Q: What does DFT (PBEsol) give for Al9Mo2Nb (Fmmm, no. 69) (remark: without LO-TO splitting)?
A: The highest Γ-point phonon frequency is 403 cm^-1.

Task: estimate the DFT (r2SCAN) result for HfZrSi (P4/nmm) (remark: without LO-TO splitting).
Answer: highest Γ-point phonon frequency 336 cm^-1

Q: What does DFT (PBEsol) give for NiSc2Sb (Amm2, no. 38) (remark: without LO-TO splitting)?
A: The highest Γ-point phonon frequency is 246 cm^-1.

Q: What does DFT (PBEsol) give for Sc4S (R-3m) (remark: without LO-TO splitting)?
A: The highest Γ-point phonon frequency is 361 cm^-1.

Task: estimate the DFT (r2SCAN) result for GaNb2C (R3m, no. 160) (remark: without LO-TO splitting).
Answer: highest Γ-point phonon frequency 628 cm^-1

Q: What does DFT (r2SCAN) give for Ga3BN2P2 (P-4m2, no. 115) (remark: without LO-TO splitting)?
A: The highest Γ-point phonon frequency is 719 cm^-1.

Task: estimate the DFT (r2SCAN) result for Mg3ZnS3Se (R3m, no. 160) (+0.5% (11-20) biaxial strain) (remark: without LO-TO splitting).
Answer: highest Γ-point phonon frequency 394 cm^-1

Q: What does SOGGA give for SnZrCl6 (R-3) (+0.8% uniaxial strain along [0001]) (remark: without LO-TO splitting)?
A: The highest Γ-point phonon frequency is 322 cm^-1.

Task: estimate the DFT (PBEsol) result for Li2Sr2PBi (P-6m2, no. 187) (remark: without LO-TO splitting).
Answer: highest Γ-point phonon frequency 428 cm^-1

Task: estimate the HSE03 result for In4Au4BiSb3 (P-43m) (remark: without LO-TO splitting).
Answer: highest Γ-point phonon frequency 133 cm^-1

Task: estimate the PET-OMAD-S (machine-learned potential) result for Y6AlGaSe4 (C2/m) (+1.5% biaxial strain in the (001) plane) (remark: without LO-TO splitting).
Answer: highest Γ-point phonon frequency 290 cm^-1

Task: estimate the DFT (PBEsol) result for NiCoIn2Sb2 (R3m, no. 160) (+0.5% (10-10) biaxial strain) (remark: without LO-TO splitting).
Answer: highest Γ-point phonon frequency 194 cm^-1